{"compound": "ThCoP", "space_group": "P-6m2, No. 187", "method": "DFT (r2SCAN)", "formation energy [eV/atom]": -1.06}
{"compound": "thallium tungstate (Tl2WO4)", "space_group": "P-3m1, No. 164", "method": "r²SCAN+rVV10", "net spin moment [Bohr magnetons per atom]": 0.00}
{"compound": "CsGaSBr2", "space_group": "Pca21, No. 29", "method": "hybrid DFT (HSE06)", "computed direct band gap [eV]": 4.40}
{"compound": "lead tellurite (PbTeO3)", "space_group": "P21/m, No. 11", "method": "DFT (r2SCAN)", "optical permittivity ε_opt": 5.04}
{"compound": "Si2B3O4N3", "space_group": "Cm", "system": "no spin", "method": "DFT (r2SCAN)", "mean atomic volume [Å³ per atom]": 12.3}
{"compound": "BiC2O3", "space_group": "C2/m, No. 12", "method": "r²SCAN+rVV10", "remark": "without LO-TO splitting", "maximum zone-center phonon frequency (no LO-TO splitting) [cm-1]": 1812}
{"compound": "CsZnPS4", "space_group": "P21, No. 4", "method": "r²SCAN+rVV10", "mean atomic volume [Å³ per atom]": 25.8}
{"compound": "barium iodate (Ba(IO3)2)", "space_group": "R3, No. 146", "method": "optB86b-vdW", "formation energy [eV/atom]": -1.10, "observed": "Ba(IO3)2 (C2/c): formation enthalpy = -1027 kJ/mol (298 K)"}
{"compound": "GaTeBr", "space_group": "Pnnm, No. 58", "method": "r²SCAN+rVV10", "ρ [g/cm3]": 4.98, "cohesive energy [eV/atom]": 3.01, "observed": "GaTeBr (phase not stated): density = 4.83 g/cm³"}
{"compound": "Cs2BeGeSe4", "space_group": "Fddd, No. 70", "method": "r²SCAN+rVV10", "computed direct band gap [eV]": 2.38}
{"compound": "bismuth antimonide (BiSb)", "space_group": "R-3m, No. 166", "method": "r²SCAN+rVV10, from the optical spectrum", "ħω_p (Drude) [eV]": 2.10}
{"compound": "CsMo3S3", "space_group": "P63/m, No. 176", "system": "wavelength: 633, thickness: 10", "method": "PBE, for the best-conducting or the mean polarisation", "E_pl of the lowest plasmon mode (best-conducting or average polarization) [eV]": 0.76, "photon energy at which the interband ε_2 reaches 1 for the best-conducting or the mean polarization [eV]": 1.90}
{"compound": "Pd2As", "space_group": "P-62m", "method": "DFT (r2SCAN)", "imaginary part of the interband dielectric function averaged over 800–2500 nm": 32.9, "mean absorption cross section per unit volume of a small sphere in water at wavelengths from 700 to 1350 nm [μm² per μm³]": 5.6, "mean absorption cross section per unit volume of a small sphere in water at wavelengths from 400 to 700 nm [μm² per μm³]": 17.8}
{"compound": "Pd2Te4Se3", "space_group": "P3m1, No. 156", "method": "r²SCAN+rVV10, for the best-conducting or the mean polarisation", "remark": "above a zero of ε1 at 0.24 eV that is too damped to count", "E_pl of the lowest plasmon mode (best-conducting or average polarization) [eV]": 19.19}
{"compound": "KIn(SeO4)2", "space_group": "R-3", "method": "DFT (r2SCAN)", "ρ [g/cm3]": 4.05, "ΔE vs. competing phases [meV/atom]": -31, "cohesive energy [eV/atom]": 3.79}
{"compound": "beta-lead dioxide", "method": "DFT (r2SCAN)", "photon-energy span of the hyperbolic band [eV]": 0.00, "C*": 1, "CIELAB L*": 51, "CIELAB red–green component": 1, "b* value": 1, "fraction of incident solar radiation absorbed by a flat surface [%]": 80}